DFT results

| Crystal | Case | Theory | Remark | Surface formation energy (mean of both faces, relative to the crystal and free HF at 0 K) [J/m2] | E_form from bulk monoclinic P21/c and free molecular HF at 0 K [meV per cation] | E_rel of the parent crystal (reference: bulk monoclinic P21/c) [meV per cation] | Reaction energy relative to the bare film per pair of charges added to the surfaces, with uptake of HF (negative if favorable) [eV] |
|---|---|---|---|---|---|---|---|
| Pca2_1 Hf0.5Zr0.5O2 (111) slab in vacuum (5 cation layers) | polar axis c, Hf and Zr in alternate planes, with 1 × (F⁻ added on the positive face and H⁺ added on the negative face) per 45 Å² cell | PBEsol on r²SCAN+rVV10 geometries | not checked against measurements | 0.9 | 306.8 | 55.2 | -2.619 |